Calculated properties

[MACE-MPA-0+D3(BJ) (machine-learned potential)] orthorhombic AuAgS in No. 63: volume per atom = 19.7 Å³ per atom